Calculations on Fe$_2$Co$_3$Ge (C2/m, #12) with PBEsol yield a mean distance from the Ge site to its 14 nearest neighbours of 2.601 Å.